Simulation summary

r²SCAN+U gives PuFr2O4 (space group No. 139) an average net Bader charge per Fr atom of 0.87 e, an average net Bader charge per Pu atom of 2.67 e and an average net Bader charge per O atom of -1.10 e.